Computed values

Within PBE, a (110)-oriented surface of zinc-blende aluminum antimonide (8.7 Å film) is found to have an EA of 4.1 eV. In the lab, it shows an electron affinity of 3.65 eV (single crystal, (110) face, photoelectric threshold minus gap). Within WC, a (010)-oriented surface of tungsten vanadium oxide (WVO4) (space group Cmmm) (6.9 Å film) is found to have a net magnetic moment μ of 0.4 μB per atom. ruthenium palladium nickel silicide (RuPd2NiSi8) (space group Cm) was studied in WC, where its density of electronic states g(E) within roughly 0.4 eV on either side of the Fermi level equals 0.243 states/eV per atom. The Cd_Au defect in intermetallic LuAu3Al7 (space group R-3c) (1 in 12) was studied in PET-OMat-S (machine-learned potential), where its substitution energy equals 2.1 eV. The (110) surface of TaNbC2 (space group P4/mmm) (8.9 Å film) was studied in PW91 (remark: doubtful: it includes the strain energy of another functional's geometry), where its γ_surf equals 1.6 J/m². The (11-20) surface of Y3C2I (space group P-3m1) (7.5 Å film) was studied in PBE, where its computed band gap equals 0.5 eV. A (100)-oriented surface of Ga3As2Sb (space group I-4m2) (8.2 Å film) was studied in PBEsol, where its IP equals 4.7 eV. Within PBE, the (111) surface of Rb2SbCl6 (space group Fm-3m) (17.5 Å film) is found to have a density of electronic states g(E) within roughly 0.2 eV on either side of the Fermi level of 0.365 states/eV per atom.